Simulation summary

Within HSE06, a sheet of BiSbSe3 (space group R3m) (3 layers) (remark: doubtful) is found to have a valence band maximum below the vacuum level of 5.64 eV.
An atomically thin sheet of monoclinic Bi2Sb2SeTe5 (space group Pm) (2 layers) was studied in HSE06@PBE (remark: doubtful), where its valence band maximum below the vacuum level equals 4.81 eV.
In the lab, SnS (Pnma) shows an ionisation energy of 4.71 eV (single crystal, 300 K, XPS). the (110) orthorhombic SnS surface (space group Pnma) (9.4 Å film) was studied in PBEsol, where its valence band maximum below the vacuum level equals 5.04 eV.
Within PBE+SOC, a sheet of Cd2AsPO6 (remark: doubtful) is found to have a valence band maximum below the vacuum level of 7.46 eV.
Within WC, a (110)-cut slab of Cs2PtBr6 (about 8 Å thick) is found to have a valence band maximum below the vacuum level of 6.36 eV.
Within PBEsol, the (010) orthorhombic Si2N2O surface (space group Cmc21) (11.0 Å film) is found to have a valence band maximum below the vacuum level of 6.62 eV.
Within PBE, a sheet of Re3Te2Se2Br (space group P-1) (2 layers) is found to have a valence band maximum below the vacuum level of 5.79 eV.
A sheet of SnPt4Se10 (space group C2/m) (1 layer) was studied in PBE+D3(BJ), where its valence band maximum below the vacuum level equals 5.38 eV.
An atomically thin sheet of tetragonal BaSnF4 (2 layers) was studied in HSE06@PBE, where its valence band maximum below the vacuum level equals 6.31 eV.
Within r2SCAN, the (100) orthorhombic CrCS surface (space group Pmn21) (4.3 Å film) (remark: doubtful: the cell's symmetry or starting geometry may have kept it from a lower structure) is found to have a valence band maximum below the vacuum level of 4.58 eV.
Within PBEsol, the (010) surface of CdPbO2 (space group P21/m) (6.0 Å film) is found to have a valence band maximum below the vacuum level of 5.01 eV.
Within PBEsol+D3(BJ), an atomically thin sheet of GaSBr is found to have a valence band maximum below the vacuum level of 6.25 eV.
Within PBEsol, a (110)-cut slab of CaTe (about 9 Å thick, with Mg for the outermost Ca) is found to have a valence band maximum below the vacuum level of 5.09 eV.
Within PBE, a (100)-cut slab of ordered Zr0.5Ti0.5O2 (about 8 Å thick, with Se for the outermost O) is found to have a valence band maximum below the vacuum level of 6.96 eV.
An atomically thin sheet of orthorhombic Hg2SiO4 (space group Fddd) (2 layers) was studied in PBE+D3(BJ), where its valence band maximum below the vacuum level equals 6.74 eV.
the (11-20) rhombohedral ordered GaP0.5As0.5 surface (space group R3m) (3.9 Å film) was studied in LDA, where its valence band maximum below the vacuum level equals 5.54 eV.